Task: estimate the DSH result for ZrSiC2 (No. 156) (at 5 GPa).
Answer: computed direct band gap 1.345 eV

Q: What does TM give for Sc2RuPd (No. 225)?
A: The computed energy band gap is 0.00 eV.

Q: What does LDA give for V3MoRu2 (No. 123)?
A: The E_form is -0.24 eV/atom.

Q: What does HSE06 give for V2O (No. 164) (lattice fixed to that of Ti2O)?
A: The computed energy band gap is 0.00 eV.